First-principles data

Q: What does r2SCAN give for PtAu4 (I4/m)?
A: The unit-cell edge length a is 6.440 Å and the unit-cell parameter c is 4.103 Å.

Q: What does HSE06 give for YCuPbS<sub>3</sub> (Pnma)?
A: The calculated largest gap near E<sub>F</sub> is 2.550 eV and the calculated E<sub>gap</sub> (HOMO-LUMO) is 2.550 eV.

Q: What does HSE06 give for Sn<sub>3</sub>Ge<sub>3</sub>Si<sub>8</sub> (P1)?
A: The near-Fermi-level density of states (DOS, window half-width ≈ 0.4 eV) is 0.019 states/eV per atom.

Q: What does HISS give for a sheet of CoCl<sub>3</sub> (C2/m) (3 layers)?
A: The ionization energy is 8.9 eV.

Task: estimate the LDA result for Cs<sub>3</sub>KS<sub>2</sub> (P-4m2).
Answer: calculated largest gap near E<sub>F</sub> 1.615 eV and calculated E<sub>gap</sub> (HOMO-LUMO) 1.615 eV

Q: What does r2SCAN give for a neutral lanthanum monovacancy (site 1 of 3) in SrLa<sub>3</sub>Au<sub>4</sub> (P4/mmm) (32-atom cell)?
A: The near-Fermi-level density of states (DOS, window half-width ≈ 0.4 eV) is 0.763 states/eV per atom.

Q: What does HLE17 give for ZnCd<sub>5</sub>Se<sub>3</sub>Te<sub>2</sub>S (Pm)?
A: The directionally averaged hole effective mass (harmonic mean) is 0.363 m_0.

Task: estimate the HSE06 result for a niobium-on-scandium substitution in MgSc<sub>2</sub>Si<sub>2</sub> (P4/mbm) (1 in 12).
Answer: substitutional energy 0.9 eV

Task: estimate the PBEsol result for MnFe2PtCo2 (P2/m).
Answer: magnetic moment per atom 2.2 Bohr magnetons per atom

Task: estimate the r2SCAN+D3(BJ) result for a sheet of LiCN4H2O (P-1) (2 layers).
Answer: calculated band gap 4.6 eV

Q: What does r2SCAN give for a zirconium-on-strontium substitution in Sr<sub>2</sub>HfAlO<sub>6</sub> (Fm-3m) (1 in 8)?
A: The unit-cell edge length a is 7.884 Å and the ΔV/V (per-atom volumes) is -0.809 %.

Q: What does PBEsol give for a neutral selenium monovacancy (next to 2 Mo and 1 Pt) in a sheet of PtVMoSe<sub>6</sub> (27-atom cell)?
A: The thickness excluding van der Waals radii is 3.717 Å, the average nearest-neighbor outward relaxation at the defect site is 0.121 Å and the largest displacement of a host atom is 0.237 Å.

Task: estimate the MGGAC result for Hf<sub>3</sub>ZrC<sub>2</sub>N<sub>2</sub> (C2/m).
Answer: near-Fermi-level density of states (DOS, window half-width ≈ 0.4 eV) 0.214 states/eV per atom

Q: What does PBEsol give for a phosphorus-on-oxygen substitution (site 1 of 3) in eta-UO<sub>3</sub> (1 in 24)?
A: The substitutional energy is 4.9 eV.

Q: What does r2SCAN+SOC give for a phosphorus-on-nitrogen substitution (site 4 of 6) in TiTa<sub>3</sub>W<sub>2</sub>N<sub>6</sub> (P3m1) (16.7% P)?
A: The near-Fermi-level density of states (DOS, window half-width ≈ 0.4 eV) is 0.303 states/eV per atom, the total spin magnetic moment of the cell is 0.682 Bohr magnetons, the maximum spin magnetic moment on a single atom is 0.475 Bohr magnetons and the largest orbital moment magnitude on any atom is 0.019 Bohr magnetons.

Q: What does PBEsol give for a cadmium-on-silver substitution in RbLiAg<sub>2</sub>Br<sub>4</sub> (I222) (1 in 8) (remark: doubtful: the moment doesn't fit the electron count, so bands are partly filled on this k-mesh)?
A: The total spin magnetic moment of the cell is 0.778 Bohr magnetons and the maximum spin magnetic moment on a single atom is 0.188 Bohr magnetons.